Simulation summary

Formula	Symmetry	System	Theory	Surface energy γ [J m⁻²]
Ni$_3$Sb(110) surface	Pmmn	no spin	r²SCAN	1.01
RaAg$_2$GeS$_4$(001) surface	I$\bar{4}$2m	-	r²SCAN+rVV10	0.48
MnPd$_2$Ag(114) surface	I4/mmm	-	r²SCAN	1.51
VPd6Al	P4/mmm	(001) surface	r²SCAN	1.63
BaZnPb(10$\bar{1}$3) surface	P6$_3$/mmc	-	r²SCAN+rVV10	0.79
InGaTe(10$\bar{1}$0) surface	P3m1	-	r²SCAN	0.28
BeCN$_2$(112) surface	I$\bar{4}$m2	-	r²SCAN	0.64
SmBi3S6	P21/m	(001) surface	r²SCAN+rVV10	0.43